Q: What does r2SCAN give for Pd8S in R-3m (remark: the magnetic order is undecided)?
A: The magnetization M is 0.14 μB/atom.